Simulation summary

Within r2SCAN, Y2ScNbO7 (yttrium scandium niobium oxide) (Cmcm, orthorhombic) is found to have a volume of 12.6 A^3/atom.